[r²SCAN+rVV10] hexafluoroacetylacetone (enol) adsorbed on Si0.5Ge0.5(100)-(2×1), with one Cl on each dimer atom, coverage 0.82 × 10¹⁴ cm⁻², molecular state (remark: not checked against measurements; one random arrangement of the alloy): adsorption energy (negative if bound) = -0.43 eV
[DFT-r2SCAN] thallium interstitial in amorphous Pd78Cu6Si16, optimized from starting points in the largest free-volume pockets, avg. over sites (remark: a learned potential made the glass): Bader charge of Tl (at rest) = 0.42 e, Bader volume of Tl (at rest) = 18.1 Å³, magnetic moment of Tl (at rest) = 0.0 μB, distance from Tl to its nearest atom (at rest) = 2.68 Å